Simulation summary

[PBEsol+DMFT] Ni₅Al₂In (Cmmm, no. 65): calculated band gap = 0.0 eV
[DFT (r2SCAN)] Ca₃MgFe₂O₉ (P3̄m1, no. 164): net magnetic moment = 0.0 μB per atom
[DFT (r2SCAN)] ScAg₂O₄ (I4₁/a, no. 88), +0.75% strain applied along the [001] axis: calculated band gap = 0.0 eV
[PET-OMat-S (machine-learned potential)] lacunar spinel Ti₄GaS₈: shear modulus (Hill average) = 29.12 GPa, Young's modulus (Hill average) = 75.17 GPa, elastic constant C11 = 94.45 GPa, elastic constant C12 = 42.57 GPa, elastic constant C44 = 31.45 GPa, Poisson's ratio (Hill average) = 0.291
[DFT-PBEsol] Nb₆MoRu (Cmmm, no. 65): density of states within about 0.4 eV of the Fermi level = 0.733 states/eV per atom, energy relative to the I4/mmm order = 0.246 meV/atom
[DFT (r2SCAN)] Ag₂InSbSe₄ (I4̄m2, no. 119), ε_biax = -0.5% in the (001) plane: density of states within about 0.2 eV of the Fermi level = 0.228 states/eV per atom, energy relative to the unstrained cell = 0.534 meV/atom, mean in-plane stress, positive in tension = -0.729 GPa
[SevenNet-0 (machine-learned potential)] CoNi₂Al₃ (P4/mmm, no. 123), same cell size and shape as CoNi₂Ga₃: bulk modulus = 153 GPa
[rev-vdW-DF2] Hf2Zr2NbS10 (P3m1), at 1 GPa: volume = 21 Å³ per atom